Calculated properties

formula & space group & system & functional & result \\
\hline
WMo7N8 & P2/m & +3% [100] uniaxial strain, lateral dimensions fixed & PBE & density of states within about 0.4 eV of the Fermi level 0.433 states/eV per atom; energy relative to the unstrained cell 16.15 meV/atom; uniaxial stress, positive in tension 16.48 GPa \\
RuPdPt2Ge4 & Pm & - & PBE & density of states within about 0.2 eV of the Fermi level 0.249 states/eV per atom \\